the aqueous cleavage of the Si-O bond of SiF2-O in the ring SiF2O(SiH2O)4 (a cluster model of SiO2) by H3PO4 (3 further explicit waters, etchant at 1 mol/L, associative path) was studied in r²SCAN-D4/SMD//B3LYP-D4 (remark: this method missed its lab check), where its Gibbs energy barrier at 25 °C (largest rise from the reactants or any minimum reached first) equals 46.4 kJ/mol and its log10 of the Eyring rate per bond in s⁻¹ (25 °C, 1 mol/L of etchant) equals 4.7.

the Si-Si cleavage reaction between F⁻(aq) and the SiH₂(OH)-Si(SiH₃)₃ cluster model of silicon (3 further explicit waters, etchant at 1 mol/L, associative path) was studied in r²SCAN-D4/SMD//B3LYP-D4 (remark: this method missed its lab check; B3LYP-D4 and ωB97M-V disagree, so the saddle may be misplaced), where its Gibbs energy barrier at 25 °C (largest rise from the reactants or any minimum reached first) equals 46.6 kJ/mol and its log10 of the Eyring rate per bond in s⁻¹ (25 °C, 1 mol/L of etchant) equals 4.6.

the hydrolytic cleavage of the Si-Si bond of Si(OH)₃-SiH₃ in liquid water (cluster model for Si) (4 further explicit waters, in pure water, associative path) was studied in DLPNO-CCSD(T)/CBS//B3LYP-D4 plus ωB97M-V/SMD solvation (remark: this method missed its lab check), where its Gibbs energy barrier at 25 °C (largest rise from the reactants or any minimum reached first) equals 106.3 kJ/mol and its log10 of the Eyring rate per bond in s⁻¹ (25 °C, in pure water) equals -5.8.

Within ωB97M-V/SMD//B3LYP-D4, aqueous-phase scission of the silicon–oxygen bond in Si(OSiH₃)F₂-OSiH₃ (a molecular model for SiO₂) by the H₂PO₄⁻ ion (3 further explicit waters, etchant at 1 mol/L, associative path) (remark: this method missed its lab check) is found to have a Gibbs energy barrier at 25 °C (largest rise from the reactants or any minimum reached first) of 38.4 kJ/mol, a log10 of the Eyring rate per bond in s⁻¹ (25 °C, 1 mol/L of etchant) of 6.1 and a log10 of the second-order Eyring rate constant per bond in L mol⁻¹ s⁻¹ (25 °C, dilute limit) of 6.1.

Si–O bond cleavage in Si(OH)₃-OGa(OH)₂(H₂O) (gallium silicate cluster model) by H₃PO₄ in aqueous solution (3 further explicit waters, etchant at 1 mol/L, associative path) was studied in PBE0-D3(BJ)/SMD//B3LYP-D4 (remark: this method missed its lab check; the metal has fewer neighbors than in many solids, so may react far more easily than its film; the metal may hold too few waters; forms with a further bridge, which can be much lower, were left out), where its Gibbs energy barrier at 25 °C (largest rise from the reactants or any minimum reached first) equals 58.6 kJ/mol and its log10 of the Eyring rate per bond in s⁻¹ (25 °C, 1 mol/L of etchant) equals 2.5.

Within ωB97M-V/C-PCM//B3LYP-D4, the aqueous cleavage of the Si-O bond of SiF3-OB(OH)3⁻ (a cluster model of borosilicate glass) by OH⁻ (3 further explicit waters, etchant at 1 mol/L, an alternative to the lowest path found, associative path) (remark: this method missed its lab check; continuum solvation is poor at so high a charge) is found to have a Gibbs energy barrier at 25 °C (largest rise from the reactants or any minimum reached first) of 62.4 kJ/mol.

Within ωB97M-V/SMD//B3LYP-D4, InCl₂(H₂O)–PH₂ + H2O (aqueous In–P cleavage, InP cluster model) (3 further explicit waters, in pure water, hydrolysis) (remark: this method missed its lab check; the metal has fewer neighbors than in many solids, so may react far more easily than its film; the metal may hold too few waters; ωB97M-V's barriers on metals are below measured ones) is found to have a Gibbs energy barrier at 25 °C (largest rise from the reactants or any minimum reached first) of 85.8 kJ/mol and a log10 of the Eyring rate per bond in s⁻¹ (25 °C, in pure water) of -2.2.

Within LC-ωPBE-D3(BJ)/SMD//B3LYP-D4, Ge–H bond cleavage by F⁻ in the germanium cluster model Ge(GeH₃)(OH)₂–H in aqueous solution (3 further explicit waters, etchant at 1 mol/L, associative path) (remark: this method missed its lab check; ωB97M-V's barriers for Ge and SiGe are far above those from measured etch rates) is found to have a Gibbs energy barrier at 25 °C (largest rise from the reactants or any minimum reached first) of 154.1 kJ/mol and a log10 of the Eyring rate per bond in s⁻¹ (25 °C, 1 mol/L of etchant) of -14.2.

Si-O bond breaking by H₃PO₄ (aqueous, SiO_xN_y cluster model Si(NHSiH₃)(OSiH₃)(OH)-OSiH₃) (3 further explicit waters, etchant at 1 mol/L, associative path) was studied in PBE0-D3(BJ)/SMD//B3LYP-D4 (remark: this method missed its lab check), where its Gibbs energy barrier at 25 °C (largest rise from the reactants or any minimum reached first) equals 64.4 kJ/mol and its log10 of the Eyring rate per bond in s⁻¹ (25 °C, 1 mol/L of etchant) equals 1.5.

the aqueous cleavage of the Si-N bond of Si(NH2)2F-NHSiH3 (a cluster model of silicon nitride) by water (helped by H2SO4) (3 further explicit waters, etchant at 1 mol/L, its parts already together, associative path) was studied in ωB97M-V/C-PCM//B3LYP-D4 (remark: this method missed its lab check; probably overstates the barrier, as another protonated group would leave first; ωB97M-V's Si-N barriers are far below those from measured etch rates), where its Gibbs energy barrier at 25 °C (largest rise from the reactants or any minimum reached first) equals 92.2 kJ/mol and its log10 of the Eyring rate per bond in s⁻¹ (25 °C, 1 mol/L of preassociated etchant) equals -3.4.

aqueous-phase scission of the silicon–oxygen bond in Si(OSiH₃)(OH)₂-OSiH₃ (a molecular model for SiO₂) by the H₂F₃⁻ ion (3 further explicit waters, etchant at 1 mol/L, associative path) was studied in PBE0-D3(BJ)/SMD//B3LYP-D4 (remark: this method missed its lab check), where its Gibbs energy barrier at 25 °C (largest rise from the reactants or any minimum reached first) equals 57.6 kJ/mol and its log10 of the Eyring rate per bond in s⁻¹ (25 °C, 1 mol/L of etchant) equals 2.7.

Within LC-ωPBE-D3(BJ)/SMD//B3LYP-D4, In–Sb bond cleavage in In(OH)₂(H₂O)-SbH₂ (a cluster model of InSb) by HCl in aqueous solution (3 further explicit waters, etchant at 1 mol/L, its parts already together, a path on which the metal first binds the new group) (remark: this method missed its lab check; the metal has fewer neighbors than in many solids, so may react far more easily than its film; the metal may hold too few waters; ωB97M-V's barriers on metals are below measured ones) is found to have a Gibbs energy barrier at 25 °C (largest rise from the reactants or any minimum reached first) of 117.5 kJ/mol and a log10 of the Eyring rate per bond in s⁻¹ (25 °C, 1 mol/L of preassociated etchant) of -7.8.

the aqueous cleavage of the Si-O bond of Si(OH)2-O in the ring Si(OH)2O(Si(OH)2O)2 (a cluster model of strained SiO2) by H3PO4 (3 further explicit waters, etchant at 1 mol/L, associative path) was studied in ωB97M-V/C-PCM//B3LYP-D4 (remark: this method missed its lab check), where its Gibbs energy barrier at 25 °C (largest rise from the reactants or any minimum reached first) equals 75.7 kJ/mol and its log10 of the Eyring rate per bond in s⁻¹ (25 °C, 1 mol/L of etchant) equals -0.5.

aqueous-phase scission of the silicon–germanium bond in Si(OH)₃-GeH₃ (a molecular model for SiGe) by the F⁻ ion (3 further explicit waters, etchant at 1 mol/L, associative path) was studied in ωB97M-V/SMD//B3LYP-D4 (remark: this method missed its lab check; ωB97M-V's barriers for Ge and SiGe are far above those from measured etch rates), where its Gibbs energy barrier at 25 °C (largest rise from the reactants or any minimum reached first) equals 33.0 kJ/mol, its log10 of the Eyring rate per bond in s⁻¹ (25 °C, 1 mol/L of etchant) equals 7.0 and its log10 of the second-order Eyring rate constant per bond in L mol⁻¹ s⁻¹ (25 °C, dilute limit) equals 7.0.

Within ωB97M-V/SMD//B3LYP-D4, the aqueous cleavage of the Si-O bond of Si(OH)3-OH by OH⁻ (3 further explicit waters, etchant at 1 mol/L, associative path) (remark: this method missed its lab check) is found to have a Gibbs energy barrier at 25 °C (largest rise from the reactants or any minimum reached first) of 49.4 kJ/mol, a log10 of the Eyring rate per bond in s⁻¹ (25 °C, 1 mol/L of etchant) of 4.1 and a log10 of the second-order Eyring rate constant per bond in L mol⁻¹ s⁻¹ (25 °C, dilute limit) of 5.7.

Within LC-ωPBE-D3(BJ)/SMD//B3LYP-D4, aqueous-phase scission of the silicon–nitrogen bond in Si(NH₂)₃-N(CH₃)₂ (a molecular model for SiCN) by the HF₂⁻ ion (3 further explicit waters, etchant at 1 mol/L, associative path) (remark: this method missed its lab check; ωB97M-V's Si-N barriers are far below those from measured etch rates) is found to have a Gibbs energy barrier at 25 °C (largest rise from the reactants or any minimum reached first) of 24.7 kJ/mol and a log10 of the Eyring rate per bond in s⁻¹ (25 °C, 1 mol/L of etchant) of 8.5.